Computed values

Q: What does r2SCAN ΔSCF on r2SCAN+rVV10 geometries give for a Cl atom (in CH3Cl2Si; bonded to Si, and to Ir of the surface) of reacted SiMeCl3 (split into CH3Cl2Si (on Ir and O) and Cl (on Ir)) on p(2×2)-O/Ir(111) (0.25 ML, fcc hollow) (at a coverage of 0.98/nm²) (remark: not checked against measurements; other products may be lower)?
A: The core-level Cl 2p3/2 binding-energy shift (relative to Cl bonded to Si in gaseous SiMeCl3, after adding the adsorbate-free surface's work function) is -1.43 eV, the initial-state part of the Cl 2p3/2 shift (relative to Cl bonded to Si in gaseous SiMeCl3, after adding the adsorbate-free surface's work function) is 1.29 eV and the final-state (screening) part of the Cl 2p3/2 shift (relative to Cl bonded to Si in gaseous SiMeCl3, after adding the adsorbate-free surface's work function) is -2.72 eV.